Calculated properties

[GGA-PBEsol] La2RhPdGe4 (Amm2): bulk elastic modulus = 106 GPa
[r²SCAN+D3(BJ)] Y4Ag4Se3STe4 (Pm): ΔE_f = -1.29 eV atom⁻¹
[OFR2] ScPtIn2 (Cmcm) (remark: doubtful: it includes the strain energy of another functional's geometry): ΔE_f = -0.71 eV atom⁻¹
[HISS] MgCd2ZnS4 (R3m), (11-20)-oriented surface, thickness t = 6.0 Å: ionization potential (IP) = 6.98 eV